Computed values

compound & symmetry & system & functional & result \\
\hline
MgLa2Y & I-4m2, #119 & - & GGA-PBEsol & theoretical energy gap 0.00 eV \\
HfZr3S6Se2 & Cm, #8 & Bi_Se defect (site 1 of 2), 12.5% Bi-doped & r2SCAN+D3(BJ) & lattice constant a 25.04 Å; b-axis length 3.668 Å; c-axis length 6.400 Å; mean distance between the dopant and its 3 nearest neighbours 3.034 Å; volume change per atom 1.174 % \\